{"formula": "Ti8Mo2NiPt", "sg": "I4/mmm", "case": "(100)-plane biaxial strain: -1.5%", "xc": "PET-OMAD-S (machine-learned potential)", "remark": "without LO-TO splitting", "highest optical phonon frequency at Γ [cm^-1]": 292}
{"formula": "AuCuInGaTeSe3", "sg": "P1", "xc": "HSE06", "E_f [eV per atom]": -0.47}